Calculated properties

orthorhombic ordered Mg₀.₇₅Hg₀.₂₅S (No. 31) by r²SCAN => rms deviation of magnesium atoms from their equilibrium positions along one axis at 0 K 6.0 pm, rms deviation of magnesium atoms from their equilibrium positions along one axis at room temperature 11.6 pm, rms deviation of sulfur atoms from their equilibrium positions along one axis at 0 K 5.4 pm, rms deviation of sulfur atoms from their equilibrium positions along one axis at room temperature 10.9 pm, rms deviation of mercury atoms from their equilibrium positions along one axis at 0 K 4.4 pm, rms deviation of mercury atoms from their equilibrium positions along one axis at room temperature 14.7 pm
monoclinic Cd1 Cu2 Ge1 S1 Se3 (No. 8) by r²SCAN => rms deviation of sulfur atoms from their equilibrium positions along one axis at 0 K 5.1 pm, rms deviation of sulfur atoms from their equilibrium positions along one axis at room temperature 10.5 pm, rms deviation of copper atoms from their equilibrium positions along one axis at 0 K 5.6 pm, rms deviation of copper atoms from their equilibrium positions along one axis at room temperature 14.2 pm, rms deviation of germanium atoms from their equilibrium positions along one axis at 0 K 4.1 pm, rms deviation of germanium atoms from their equilibrium positions along one axis at room temperature 9.5 pm
chalcopyrite AgInSe2 (I-42d) by r²SCAN => rms deviation of selenium atoms from their equilibrium positions along one axis at 0 K 4.8 pm, rms deviation of selenium atoms from their equilibrium positions along one axis at room temperature 14.4 pm, rms deviation of silver atoms from their equilibrium positions along one axis at 0 K 5.8 pm, rms deviation of silver atoms from their equilibrium positions along one axis at room temperature 20.9 pm, rms deviation of indium atoms from their equilibrium positions along one axis at 0 K 4.4 pm, rms deviation of indium atoms from their equilibrium positions along one axis at room temperature 13.4 pm
monoclinic bismuth ruthenium sulfide BiRuS (No. 14) by r²SCAN => rms deviation of sulfur atoms from their equilibrium positions along one axis at 0 K 4.4 pm, rms deviation of sulfur atoms from their equilibrium positions along one axis at room temperature 6.6 pm, rms deviation of ruthenium atoms from their equilibrium positions along one axis at 0 K 3.1 pm, rms deviation of ruthenium atoms from their equilibrium positions along one axis at room temperature 5.6 pm, rms deviation of bismuth atoms from their equilibrium positions along one axis at 0 K 2.9 pm, rms deviation of bismuth atoms from their equilibrium positions along one axis at room temperature 6.4 pm
tetragonal ordered AgGa₀.₅Al₀.₅Se₂ (No. 82) by r²SCAN => rms deviation of aluminum atoms from their equilibrium positions along one axis at 0 K 5.3 pm, rms deviation of aluminum atoms from their equilibrium positions along one axis at room temperature 11.2 pm, rms deviation of gallium atoms from their equilibrium positions along one axis at 0 K 4.5 pm, rms deviation of gallium atoms from their equilibrium positions along one axis at room temperature 11.5 pm, rms deviation of selenium atoms from their equilibrium positions along one axis at 0 K 4.6 pm, rms deviation of selenium atoms from their equilibrium positions along one axis at room temperature 12.6 pm
Ga8SbAs7 (F-43m) by r²SCAN => rms deviation of gallium atoms from their equilibrium positions along one axis at 0 K 4.3 pm, rms deviation of gallium atoms from their equilibrium positions along one axis at room temperature 9.3 pm, rms deviation of arsenic atoms from their equilibrium positions along one axis at 0 K 4.0 pm, rms deviation of arsenic atoms from their equilibrium positions along one axis at room temperature 8.5 pm, rms deviation of antimony atoms from their equilibrium positions along one axis at 0 K 3.7 pm, rms deviation of antimony atoms from their equilibrium positions along one axis at room temperature 8.8 pm
MgO (Fm-3m) by r²SCAN => rms deviation of oxygen atoms from their equilibrium positions along one axis at 0 K 5.1 pm, rms deviation of oxygen atoms from their equilibrium positions along one axis at room temperature 6.3 pm, rms deviation of magnesium atoms from their equilibrium positions along one axis at 0 K 4.7 pm, rms deviation of magnesium atoms from their equilibrium positions along one axis at room temperature 6.3 pm
orthorhombic ordered Mg₀.₂₅Zn₀.₇₅O (No. 31) by r²SCAN => rms deviation of oxygen atoms from their equilibrium positions along one axis at 0 K 5.4 pm, rms deviation of oxygen atoms from their equilibrium positions along one axis at room temperature 8.0 pm, rms deviation of magnesium atoms from their equilibrium positions along one axis at 0 K 5.0 pm, rms deviation of magnesium atoms from their equilibrium positions along one axis at room temperature 8.0 pm, rms deviation of zinc atoms from their equilibrium positions along one axis at 0 K 4.2 pm, rms deviation of zinc atoms from their equilibrium positions along one axis at room temperature 8.2 pm